First-principles data

the gas-phase ion-pair formation e⁻ + CuCl(PMe3) → Cu(PMe3)⁺ + Cl⁻ + e⁻ was studied in PBE0-D3(BJ)//ωB97X-D3(BJ) (remark: not checked against measurements), where its thermodynamic threshold energy at 0 K equals 6.68 eV.
Within B2GP-PLYP-D3(BJ)//ωB97X-D3(BJ), Cl⁻ production by DEA to gas-phase WFCl₃ with WFCl₂ as the neutral fragment (remark: not checked against measurements) is found to have a thermodynamic threshold energy at 0 K of 0.34 eV.
Within r2SCAN-D4//ωB97X-D3(BJ), the gas-phase dissociative electron attachment e⁻ + W(NtBu)2(NMe2)2 → W(NtBu)2(NMe2)⁻ + NMe2 (remark: not checked against measurements) is found to have a thermodynamic threshold energy at 0 K of 2.45 eV.
Within r2SCAN-D4//ωB97X-D3(BJ), the gas-phase ion-pair formation e⁻ + AlF3(CO) → AlF3⁻ + CO⁺ + e⁻ (remark: not checked against measurements) is found to have a thermodynamic threshold energy at 0 K of 13.43 eV.